O-site F in amorphous In-Zn mixed oxide ([In]:[Zn] = 1:5), fourfold oxygen site, Zn–O bonds of 1.93, 1.99, 2.04 and 2.07 Å before substitution, ε_F at the CBM, ½F2 and ½O2 as references
functional: HSE06 (relaxed in HSE06)
remark: a learned potential made the glass; not checked against measurements; one site in one model
energy of formation for charge state +1: -1.29 eV

CH3C(N)NH2 on the Al/Co-terminated (110) surface of CoAl
functional: rev-vdW-DF2
remark: this method missed its lab check
E_form (ref. CH4(g), NH3(g), H2(g)): 0.88 eV

atomic P on Mo(321)
functional: RPBE//rev-vdW-DF2
remark: the same calculation in rev-vdW-DF2 missed its lab check
formation energy relative to PH3(g) and H2(g): -2.27 eV

vacant O site near the boundary between Al2O3 and Al0.25Ga0.75N(0001), 3.9 Å inside the a-Al2O3 layer, measured from interface 2 with the N-face (000-1) of Al0.25Ga0.75N, site bonded to 4 Al atoms, with the Fermi level at the Al0.25Ga0.75N VBM and the O2 molecule as the chemical-potential reference
functional: DFT-r2SCAN
remark: one site in one model; a lower structure may be missing; not checked against measurements
formation energy for a defect charge of +2: 0.37 eV

CH3C(C)C(CH2)CH2 on Ru(10-15)
functional: r2SCAN+rVV10//rev-vdW-DF2
remark: the same calculation in rev-vdW-DF2 missed its lab check
formation energy relative to CH4(g) and H2(g): 3.99 eV

BN(CH3)2 adsorbed on W(110)
functional: rev-vdW-DF2
remark: this method missed its lab check
formation energy w.r.t. BH3(g) + NH3(g) + CH4(g) + H2(g): -1.17 eV

interstitial O in amorphous InGaZnO4 (cooled at 270 K/ps), at a site where it rests at charge 0 as a peroxide ion, with O bonded to Zn at 2.02 Å, Ga at 2.06 Å, and O bonded to Ga at 1.98 Å, Zn at 2.03 Å, Fermi level at the conduction band minimum, against ½O2
functional: DFT-r2SCAN
remark: a learned potential made the glass; not checked against measurements, and a related check on crystals missed; a single hole may be bound too weakly; one site in one model; includes a lasting rearrangement of the glass
energy of formation for charge state -1: -0.79 eV

interstitial molecular N2 in amorphous In-Ga-Zn-O with In:Ga:Zn of 1:1:2, void-adjacent site, q = 0 geometry: N2 molecule, no metal bond on one N, d(N–Zn) = 2.31 Å for the other, E_F = E_CBM, referenced to gas-phase N2
functional: DD-PBE0
remark: a learned potential made the glass; not checked against measurements; without dispersion; one site in one model
energy of formation for charge state 0: 0.85 eV

CH3C(CH)OH on Ni(111)
functional: optB88-vdW//rev-vdW-DF2
remark: the same calculation in rev-vdW-DF2 missed its lab check
E_form (ref. CH4(g), H2O(g), H2(g)): 2.63 eV

interstitial oxygen in amorphous indium gallium zinc oxide (In:Ga:Zn = 1:4:1), at a site where it rests at charge 0 as a peroxide ion, with O bonded to Ga at 1.84 Å, Zn at 2.04 Å, and O bonded to In at 2.22 Å, Ga at 2.28 Å, Fermi level at the conduction band minimum, against ½O2
functional: DFT-r2SCAN
remark: a learned potential made the glass; not checked against measurements, and a related check on crystals missed; one site in one model; includes a lasting rearrangement of the glass
energy of formation for charge state 0: 0.92 eV
energy of formation for charge state -2: -1.88 eV

Mo/N-terminated β-Mo2N(001) with adsorbed MoO(HCl)(NH2)Cl2
functional: r2SCAN+rVV10//rev-vdW-DF2
remark: the same calculation in rev-vdW-DF2 missed its lab check
formation energy referenced to solid Mo and gas-phase HCl, NH3, H2O and H2: -6.69 eV

CH3CHCH adsorbed on Ir(111)
functional: optB88-vdW//rev-vdW-DF2
remark: the same calculation in rev-vdW-DF2 missed its lab check; some starts fell apart, so it may be short-lived
formation energy relative to CH4(g) and H2(g): 1.79 eV

CH3N on the Co/Si-terminated (110) surface of CoSi2
functional: RPBE//rev-vdW-DF2
remark: the same calculation in rev-vdW-DF2 missed its lab check
E_form (ref. CH4(g), NH3(g), H2(g)): 0.78 eV

Ni(CH3CH(CH3)NCHCNCH(CH3)CH3) adsorbed on Si-terminated NiSi2(111)
functional: RPBE//rev-vdW-DF2
remark: the same calculation in rev-vdW-DF2 missed its lab check
E_f (vs. Ni(s), CH4(g), NH3(g), H2(g)): 9.16 eV

CH3C(CH)NH2 on Co(0001)
functional: r2SCAN+rVV10//rev-vdW-DF2
remark: the same calculation in rev-vdW-DF2 missed its lab check
E_form (ref. CH4(g), NH3(g), H2(g)): 2.49 eV

Cl_O in amorphous In-Ga-Zn-O (In:Ga:Zn = 1:3:2), O site, original bond lengths Ga–O 1.79 Å, Zn–O 1.94 and 2.10 Å, In–O 2.41 Å, E_F at the CBM, referenced to ½Cl2 and ½O2
functional: DFT-HSE06
remark: a learned potential made the glass; not checked against measurements; one site in one model; the ion has left its site, so it's more like an interstitial near a neutral vacancy
energy of formation for charge state -1: 2.02 eV

interstitial O in amorphous In-Zn oxide (In:Zn = 1:3), at a site where it rests at charge 0 as a peroxide ion, with O bonded to Zn at 2.06 Å, Zn at 2.06 Å, In at 2.40 Å, and O bonded to Zn at 1.96 Å, Zn at 2.16 Å, Zn at 2.24 Å, Fermi level at the conduction band minimum, against ½O2
functional: DFT-HSE06
remark: a learned potential made the glass; not checked against measurements, and a related check on crystals missed; one site in one model; includes a lasting rearrangement of the glass
energy of formation for charge state -2: -0.56 eV

self-trapped-hole peroxide state (q = +2) in a-In-Ga-Zn-O with In:Ga:Zn = 10:1:1, on atoms within a few Å of an O site at the top of the valence band, originally bonded to Ga at 1.90 Å, Zn at 2.07 Å, In at 2.20 Å, In at 2.27 Å, Fermi level at the conduction band minimum, against the perfect film
functional: DD-PBE0
remark: a learned potential made the glass; not checked against measurements, and a related check on crystals missed; one site in one model
energy of formation for charge state +2: 2.47 eV

CCHCHC adsorbed on Rh(111) precovered with 3.0 I per nm², 1.01 nm² cell
functional: r2SCAN+rVV10//rev-vdW-DF2
remark: the same calculation in rev-vdW-DF2 missed its lab check on clean surfaces; the slab's lower magnetic state isn't used
formation energy relative to CH4(g) and H2(g): 4.54 eV
ΔE_ads relative to the clean surface (positive = weaker adsorption): 0.20 eV

O-vacancy defect in a-In-Ga-Zn-O of metal composition In:Ga:Zn = 1:2:1 (atomic), mean over 3 sites with 3 Ga around the O site, Fermi level at the conduction band minimum, against ½O2
functional: DFT-HSE06
remark: a learned potential made the glass; not checked against measurements
energy of formation for charge state +2: 4.37 eV
energy of formation for charge state 0: 3.76 eV

CH3N on Si-terminated C54-TiSi2(111)
functional: rev-vdW-DF2
remark: this method missed its lab check
E_form (ref. CH4(g), NH3(g), H2(g)): 0.28 eV

one added water molecule (whole or as two hydroxyls) in amorphous In-Zn oxide (In:Zn = 1:1), at a site beside a void where it rests at charge 0 as two hydroxyls, with O bonded to Zn at 1.99 Å, Zn at 2.10 Å, In at 2.30 Å, and O bonded to In at 2.15 Å, In at 2.23 Å, Fermi level at the conduction band minimum, against water vapour
functional: DFT-HSE06
remark: a learned potential made the glass; not checked against measurements, and a related check on crystals missed; without dispersion; one site in one model
energy of formation for charge state 0: -1.03 eV

SiClI2 on Si-terminated TiSi(210) (b < c < a setting)
functional: rev-vdW-DF2
remark: this method missed its lab check; some starts fell apart, so it may be short-lived
formation energy w.r.t. HCl(g) + SiH4(g) + HI(g) + H2(g): -4.32 eV

interstitial O in amorphous In-Zn-O with an In/Zn atomic ratio of 1/2, at a site where it rests at charge 0 as a peroxide ion, with O bonded to Zn at 1.97 Å, In at 2.09 Å, and O bonded to Zn at 2.06 Å, Zn at 2.12 Å, Zn at 2.18 Å, Fermi level at the conduction band minimum, against ½O2
functional: DFT-r2SCAN
remark: a learned potential made the glass; not checked against measurements, and a related check on crystals missed; a single hole may be bound too weakly; one site in one model; a lower form of another sort isn't counted
energy of formation for charge state -1: 0.41 eV

interstitial H near the interface of SiO2 with the polar 4H-SiC faces, (0001) and (000-1), 2.0 Å into the amorphous SiO2 from interface 2, the C face, (000-1), of 4H-SiC against SiO2, bonded to 1 O at charge +1, bonded to 1 C at charge -1, Fermi level at the VBM of 4H-SiC, against H2 molecules
functional: DFT-HSE06
remark: one site in one model; the H stays a proton, with its electrons on the stack's own atoms; not checked against measurements
formation energy for a defect charge of 0: 0.64 eV

CH3CHCHC* on Si-terminated NbSi2(10-12)
functional: rev-vdW-DF2
remark: this method missed its lab check
formation energy relative to CH4(g) and H2(g): 3.06 eV

Ta(NH2) adsorbed on the nitrogen-terminated (10-11) face of epsilon-phase TaN
functional: RPBE//rev-vdW-DF2
remark: the same calculation in rev-vdW-DF2 missed its lab check
formation energy w.r.t. Ta(s) + NH3(g) + H2(g): 0.01 eV

F_O in amorphous In-Ga-Zn-O (In:Ga:Zn = 4:1:1), fourfold oxygen site, In–O bonds of 2.12, 2.15, 2.17 and 2.20 Å before substitution, ε_F at the CBM, ½F2 and ½O2 as references
functional: DFT-HSE06
remark: a learned potential made the glass; not checked against measurements; one site in one model
energy of formation for charge state +1: -0.98 eV

N_O in amorphous In-Ga-Zn-O (In:Ga:Zn = 2:3:1), at an O site originally bonded to Ga at 1.86 Å, In at 2.05 Å, Ga at 2.23 Å, Fermi level at the conduction band minimum, against ½N2 and ½O2
functional: HSE06 (relaxed in HSE06)
remark: a learned potential made the glass; not checked against measurements, and a related check on crystals missed; one site in one model; may include the glass's own relaxation
energy of formation for charge state +1: 5.13 eV
energy of formation for charge state 0: 4.50 eV
energy of formation for charge state -1: 3.33 eV

Al(CH3)2ClF* on Al-terminated RuAl(100)
functional: RPBE//rev-vdW-DF2
remark: the same calculation in rev-vdW-DF2 missed its lab check
formation energy referenced to solid Al and gas-phase CH4, HCl, HF and H2: -2.88 eV

interstitial O in amorphous In-Ga-Zn oxide (In:Ga:Zn = 5:1:6), at a site where it rests at charge 0 as a peroxide ion, with O bonded to Zn at 2.05 Å, Zn at 2.16 Å, In at 2.22 Å, and O bonded to Zn at 1.94 Å, Zn at 2.24 Å, In at 2.32 Å, Zn at 2.46 Å, Fermi level at the conduction band minimum, against ½O2
functional: DD-PBE0
remark: a learned potential made the glass; not checked against measurements, and a related check on crystals missed; a single hole may be bound too weakly; one site in one model
energy of formation for charge state -1: 0.46 eV

Al(C2H5)(EtCp) adsorbed on Al/Ni-terminated NiAl(110)
functional: RPBE//rev-vdW-DF2
remark: the same calculation in rev-vdW-DF2 missed its lab check
formation energy w.r.t. Al(s) + CH4(g) + H2(g): 9.51 eV